Formula; Symmetry; System; Functional; Remark; Result
Ta migration in bulk Cu; -; -; r2SCAN; this method missed its lab check; "E(substitutional Ta) − E(most stable Ta state there) 0.00 eV; substitutional tantalum–copper vacancy pair energy relative to the most stable tantalum state there 1.12 eV"
fluorinated alpha-Al2O3(0001), 15.3 F/nm²; -; top Al atom (originally bonded to 3 O and 3 F) carrying 2 CH3COO (the surface has 2 F fewer), 1.37 nm² slab cell; r²SCAN+rVV10; -; "atomic charge of Al from Bader analysis 2.62 e; total Bader charge on the ligands -1.68 e; Δz(Al), outward positive 1.72 angstrom; shortest Al-surface bond distance, d_min 1.69 angstrom; residual coordination number of the Al atom to the surface 2"
amorphous Si3N4 with 4.3 NH2/nm² and 4.3 NH/nm²; -; loss peak (mostly the symmetric N-H stretch of NH2 bonded to Si) in the infrared difference spectrum (after less before, reacting groups only, field normal to the surface, 20 cm-1 line width) of the step N-H* + SiMe3(NMe2) → N-SiMe3* + HNMe2, 1.2 nm² per periodic cell; r²SCAN+rVV10; "not checked against measurements; one small patch, and a learned potential made the glass; the product may have lower forms"; per-cell reduction in infrared intensity I_IR, from peak height as a single-line equivalent 3.5 km/mol
cadmium telluride (CdTe); -; Ru incorporated on the Cd sublattice, spin state with total moment 1 μB for defect charge +1 and 2 μB for defect charge 0, metastable form of the defect at charge 0; r2SCAN; "the carrier changes its orbital on the way; from an extrapolated curve; such barriers missed their lab check, and real ones can be far lower"; "classical thermal barrier for electron capture from the 1D configuration-coordinate model, starting charge state +1 0.23 eV; classical h⁺ capture barrier (CCD curve crossing, q_initial = 0) 0.13 eV"
amorphous InGaZnO_x (In/Ga/Zn molar ratio 2/1/3); -; "O atom (of a hydroxyl; neighbours Zn at 1.93 Å (which has 5 O), In at 2.10 Å (6 O); H at 0.973 Å; 0.97 Å from the defect) at interstitial H (charge +1; as a hydroxyl; nearest metals Zn at 2.6 Å, Ga at 2.8 Å, In at 2.8 Å, In at 2.8 Å and Ga at 2.9 Å)"; r2SCAN; "such values missed their lab check; a learned potential made the glass; includes a lasting rearrangement of the glass; the sign means little, as η is near 1"; "¹⁷O quadrupolar coupling constant C_Q 6.32 MHz; EFG asymmetry parameter η 0.91"
amorphous ternary oxide containing gallium and zinc in a mole ratio of 5 to 1; -; "Ga atom (bonded to 5 O; to 6 O without the defect; 2.43 Å from the defect) at an O vacancy with two H 2.7 and 4.2 Å away (charge +2; as one H on metal and a hydroxyl; the missing O was bonded to 3 Ga; the metals nearest to the vacant site are Ga at 2.0 Å, Ga at 2.1 Å, Ga at 2.4 Å, Ga at 2.8 Å and Ga at 3.4 Å)"; r2SCAN; "not checked against measurements; a learned potential made the glass; without the cell's charged background, about 0.2 eV higher per unit of positive charge; with the core hole its sign may differ"; "Ga 1s binding energy shift in the initial-state approximation, relative to the Ga mean in the pristine film -0.43 eV; initial-state contribution to the Ga 1s binding energy shift, referenced to the same atom with no defect present 0.16 eV"
reaction SiH3N(CH3)2* → N(CH3)2* + SiH3* on Si-terminated NbSi2(10-12) precovered with 3.9 N(CH3)2 per nm²; -; slab cell with a surface area of 1.53 nm²; harmonic transition-state theory on r²SCAN+rVV10//rev-vdW-DF2; "the same calculation in rev-vdW-DF2 missed its lab check on clean surfaces' barriers; the layer rearranges into a higher form than its reference, and a lower one may exist; the barrier may be far too high, as the top wasn't joined to the reactant; a lower path, on which other bonds change too, may exist; no saddle, as the path falls straight to the products; may be too fast, as any rise to the separated fragments isn't counted"; log10(s_r) at 300 °C, with s_r the reactive sticking coefficient without blocking by the layer -11.0
bixbyite In2O3; Ia-3; C on O's site next to interstitial H, net spin 1 μB at charge 0 and 0 μB at charge -1; HSE06; "one charge is never the lowest (negative U); the carrier changes its orbital on the way; such barriers missed their lab check, and real ones can be far lower"; "classical thermal barrier for electron capture from the 1D configuration-coordinate model, starting charge state 0 0.13 eV; electron capture barrier from Marcus theory (initial charge state 0) 0.08 eV"